Calculated properties

crystal	space group	method	remark	formation energy from the elements [eV per atom]
LaNa₂S₃ScSe	#6	r²SCAN+SOC	-	-2.02
AlN₃PSb₃	#156	DFT (LDA)	doubtful: it includes the strain energy of another functional's geometry	0.25
In₄Rh₃	#166	DFT-PBEsol	-	-0.40
BaSiTeO6	P-6c2	DFT-PBEsol	-	-2.20
Zn3HgS3Se	Pm	DFT-r2SCAN	-	-0.74
ReTa₄	#166	RPA@r²SCAN	-	-0.19
Ti2Ir2NiCuAl2	P-4m2	optB86b-vdW	-	-0.73
Cl₄SSe₃Y₄	#42	DFT (LDA)	doubtful: it includes the strain energy of another functional's geometry	-2.22
KScSe₂	#164	SCAN	doubtful: it includes the strain energy of another functional's geometry	-1.84
C₂CoN₂SSe	#8	vdW-DF2	doubtful	0.05
YPd2B2C	I4/mmm	DFT-PBEsol	-	-0.54
LiAg2Al3O6	C2/m	optB88-vdW	doubtful: it includes the strain energy of another functional's geometry	-2.44
Mo₃Nb₄Ni	#47	optB86b-vdW	doubtful: it includes the strain energy of another functional's geometry	-0.09
Hg₅S₂Se₂Te	#160	PET-MAD-S 1.6 (machine-learned potential)	-	-0.21
Br₆CsHgY	#149	PET-OMAD-S+D3(BJ) (machine-learned potential)	doubtful: it relaxed to a cell whose proportions differ from the given one's by over 8%	-1.62
Al₃N₂O₆Sc₃	#12	r²SCAN+D3(BJ)-ATM	-	-2.96
Cd6SnO8	Fm-3m	MS1	-	-1.19
AsCdPSn	#24	optB86b-vdW	doubtful: it includes the strain energy of another functional's geometry	-0.08
Au2HgGeTe4	I-42m	DFT-HSE06	-	-0.13
AsPt₂Te	#187	DFT-PBEsol	-	-0.19
Ba₂FN₂	#15	vdW-DF3-opt2	-	-1.69
Cs₃Pd₂RbSeTe₃	#1	vdW-DF3-opt2	-	-0.84
In3Al2AsSb4	R3m	BEEF-vdW	-	-0.14
Au₂CdGeSe₂Te₂	#5	DFT-PBEsol	-	-0.11